Simulation summary

crystal	symmetry	case	functional	remark	result
tetragonal Zr2Si	#140	Si vacancy (V_Si)	PBEsol	the same calculation in r2SCAN missed its lab check on diffusion in compounds	defect formation energy (effective), E_f^eff, for the on-stoichiometry crystal at 300 °C 2.44 eV
cubic Mo3Si	#223	Mo interstitial (Mo_i)	RPBE	not checked against measurements; its lowest form is Mo on Si's site plus Si interstitial	defect formation energy (effective), E_f^eff, for the on-stoichiometry crystal at 300 °C 6.96 eV
aluminum vacancy at the aluminum/zirconium-terminated (111) face of Al3Zr in the L12 structure	-	bulk-terminated surface	PBEsol	not checked against measurements	effective energy of formation at 300 °C with respect to the bulk stoichiometric crystal 1.77 eV
Y vacancy on Al/Y-terminated D019 Al3Y(10-10)	-	unreconstructed, termination with the lowest surface energy	PBEsol	not checked against measurements	effective energy of formation at 300 °C with respect to the bulk stoichiometric crystal 0.83 eV
cubic RhAl	#221	Al interstitial (Al_i)	r2SCAN	not checked against measurements	defect formation energy (effective), E_f^eff, for the on-stoichiometry crystal at 300 °C 7.95 eV
the Si adatom on Si/Zr-terminated CrB-type ZrSi(111)	-	ideal cut, lowest-energy termination	RPBE	not checked against measurements	effective energy of formation at 300 °C with respect to the bulk stoichiometric crystal 0.39 eV
tetragonal Ru2Al3	#139	Ru vacancy (V_Ru)	r2SCAN	this method missed its lab check on diffusion in compounds; uses lower magnetic states in which it wasn't relaxed	defect formation energy (effective), E_f^eff, for the on-stoichiometry crystal at 300 °C 2.09 eV
orthorhombic LuSi	#63	Lu vacancy (V_Lu)	RPBE	the same calculation in r2SCAN missed its lab check on diffusion in compounds	defect formation energy (effective), E_f^eff, for the on-stoichiometry crystal at 300 °C 1.85 eV
Pd vacancy on the Pd/Si-terminated (10-10) surface of Fe2P-type Pd2Si	-	unreconstructed, termination with the lowest surface energy	PBEsol	not checked against measurements; the crystal distorts easily, so it may depend on the cell	effective energy of formation at 300 °C with respect to the bulk stoichiometric crystal 0.38 eV
cubic Al2Sc	#227	Sc interstitial (Sc_i)	r2SCAN	not checked against measurements; its lowest form is Sc on Al's site plus Al interstitial	defect formation energy (effective), E_f^eff, for the on-stoichiometry crystal at 300 °C 4.73 eV; binding energy of the complex for Sc on Al's site and Al interstitial (> 0 is attractive) 0.81 eV
orthorhombic Rh2Si	#62	Si vacancy (V_Si)	RPBE	the same calculation in r2SCAN missed its lab check on diffusion in compounds	defect formation energy (effective), E_f^eff, for the on-stoichiometry crystal at 300 °C 1.35 eV
lanthanum vacancy at the silicon-terminated (001) face of LaSi2 in the ThSi2 structure	-	unreconstructed, termination with the lowest surface energy	RPBE	not checked against measurements; its lowest form is 2 × Si vacancy plus Si on La's site plus Si adatom; this ideal face wouldn't be stable in equilibrium	effective energy of formation at 300 °C with respect to the bulk stoichiometric crystal -0.77 eV
tetragonal Pt2Si	#139	Pt vacancy (V_Pt)	PBEsol	the same calculation in r2SCAN missed its lab check on diffusion in compounds	defect formation energy (effective), E_f^eff, for the on-stoichiometry crystal at 300 °C 1.29 eV
hafnium vacancy on the Al/Hf-terminated (001) face of HfAl in the CrB structure	-	bulk-terminated surface	r2SCAN	not checked against measurements; its lowest form is Al vacancy plus Al on Hf's site; uses lower magnetic states in which it wasn't relaxed; this ideal face wouldn't be stable in equilibrium	effective energy of formation at 300 °C with respect to the bulk stoichiometric crystal 0.75 eV
La adatom on the La-terminated C15 Al2La(100) surface	-	unreconstructed, termination with the lowest surface energy	RPBE	not checked against measurements; its lowest form is La on Al's site plus Al adatom; uses lower magnetic states in which it wasn't relaxed; this ideal face wouldn't be stable in equilibrium	effective energy of formation at 300 °C with respect to the bulk stoichiometric crystal 0.40 eV
palladium vacancy at the silicon-terminated (001) face of PdSi in the MnP structure	-	unreconstructed, termination with the lowest surface energy	r2SCAN	not checked against measurements; its lowest form is Si vacancy plus Pd vacancy plus Si adatom; a lower form of the defect may exist; may depend on the cell's size; this ideal face wouldn't be stable in equilibrium	effective energy of formation at 300 °C with respect to the bulk stoichiometric crystal -1.58 eV